Simulation summary

| crystal | symmetry | case | method | remark | formation enthalpy [eV/atom] |
|---|---|---|---|---|---|
| TiBi intermetallic | P4/nmm, No. 129 | 2D form, 1 layer | PET-MAD-S 1.6 (machine-learned potential) | doubtful: it includes the strain energy of another functional's geometry | -0.16 |
| calcium rhodium antimonide (CaRhSb2) | P4/nmm, No. 129 | - | r2SCAN+rVV10 | doubtful: it includes the strain energy of another functional's geometry | -0.75 |
| HfPd5Cu2 | I4/mmm | - | PET-OMat-S (machine-learned potential) | - | -0.51 |
| Ta3Al2 intermetallic | P4/mbm, No. 127 | - | PET-OMAD-S (machine-learned potential) | - | -0.19 |
| Ti2PtAl3 intermetallic | P63/mmc, No. 194 | - | HSE06 | doubtful: it includes the strain energy of another functional's geometry | -0.80 |
| Hf3PdNiCuAl3 | P-6, No. 174 | - | HSE06 | - | -0.64 |
| LaNi3Zn2 intermetallic | Cmcm, No. 63 | - | WC | doubtful: it includes the strain energy of another functional's geometry | -0.24 |
| MgPt4Zn2Ge | P4/mmm | - | GGA-PBEsol | - | -0.56 |
| Hf3Zr2TiAg6 intermetallic | Cmm2, No. 35 | - | PET-OMat-S (machine-learned potential) | - | -0.11 |
| yttrium iridium telluride (Y7Ir2Te2) | Imm2, No. 44 | - | LDA | doubtful: it includes the strain energy of another functional's geometry | -0.91 |
| InAlSe2 | C2/m | - | GGA-PBEsol | - | -0.60 |
| Hf4GaGeC2 | P-6m2, No. 187 | - | MACE-MPA-0 (machine-learned potential) | - | -0.82 |
| InAlPAs | Pmm2, No. 25 | - | r²SCAN | - | -0.50 |
| Sr2AgPdNi2Au6 | C2, No. 5 | - | r²SCAN | - | -0.38 |
| Na3Ca2TaO6 | Fddd | - | r²SCAN | - | -2.77 |
| MoOI4 | I4/m, No. 87 | - | LDA | - | -1.30 |